Calculated properties

rev-vdW-DF2 predicts that the band of the Si-O stretch of OH bonded to Mg and Si (3 modes per cell) at the reacting site after the step Mg-O-H* + HfCl4 → Mg-O-HfCl3* + HCl (earlier: MgCp2 binds at O-H and loses Cp as CpH, then H2O replaces the grafted group's Cp with OH, releasing CpH) on Q³ α-cristobalite SiO₂(101) surface (4.9 SiOH nm⁻²) (1.6 nm² cell) (remark: such values missed their lab check in r2SCAN+rVV10; the product may have lower forms) has a mean harmonic wavenumber weighted by IR intensity of 867 1/cm.